First-principles data

Within r2SCAN meta-GGA, strontium thioaluminate [#97] is found to have a theoretical band gap of 4.34 eV.

Within LAK, SrNiP [#187] is found to have a mean atomic volume of 20.5 Å³ per atom.